Simulation summary

HSE06-D3(BJ)//r²SCAN+rVV10 run on amorphous SiO2 with 4.1 OH per nm², reaction O-H* + Hf(NMe2)4 → O-Hf(NMe2)3* + HNMe2 (Hf(NMe2)4 = tetrakis(dimethylamido)hafnium) at a full inhibitor layer of bis(dimethylamino)dimethylsilane (bound by SiMe2(NMe2)2 + H* → SiC4H12N* + C2H7N; 2.1 per nm²), less one molecule per cell,, 1.45 nm² cell (remark: not checked against measurements; one patch of a glass that a learned potential made; the reference layer relaxed to a lower form; the slab has a lower form) finished: adsorbed-product state energy with respect to the isolated reactants = -1.95 eV, reaction energy from the separated reactants to the separated products = -1.42 eV
rev-vdW-DF2 run on ScCl* → Sc* + Cl* step on the mixed Al–Sc-terminated Al₃Sc(111) slab (remark: this method puts whole depositions too far uphill) finished: reaction energy with each species adsorbed separately = 0.99 eV
optB88-vdW//rev-vdW-DF2 run on CH₃CHCH(ads) → CH₃CCH(ads) + H(ads) on the Cu(111) surface (remark: not checked against measurements) finished: reaction energy with each species adsorbed separately = 0.20 eV
RPBE//r²SCAN+rVV10 run on bare Ru(0001), reaction C6H9* + H2 → hexyne + H* at a full inhibitor layer of 3-hexyne (bound by hexyne → C6H9* + ½ H2; 3.2 per nm²), 1.57 nm² cell (remark: r2SCAN+rVV10 missed its lab check on layers' densities and losses) finished: adsorbed-product state energy with respect to the isolated reactants = -0.63 eV, reaction energy from the separated reactants to the separated products = -0.80 eV, desorption energy E_des of the gas-phase product = -0.17 eV